compound	symmetry	system	functional	result
trigonal BAlAs2	P3m1	germanium substitutional on aluminum (GeAl), 1 of 9 replaced	LDA	calculated gap between filled and empty levels 0.000 eV
trigonal Mg3O2Se(11-20) surface	P-3m1	6.6 Å slab	PBE	mean distance to the nearest neighbour 2.086 Å; distance between the film's outermost nuclei 6.670 Å; shortest distance between two atoms 1.956 Å
trigonal GeSi2(11-20) surface	P-3m1	5.8-Å-thick slab passivated with hydrogen	PBEsol	ionization energy 4.74 eV
Ta2VC3	I4/mmm	-	PBE	density of states within about 0.4 eV of the Fermi level 0.421 states/eV per atom